{"formula": "CaRhO3", "sg": "Cmcm", "xc": "PBEsol", "conductivity spin polarization (σ_maj − σ_min)/(σ_maj + σ_min) [%]": -71}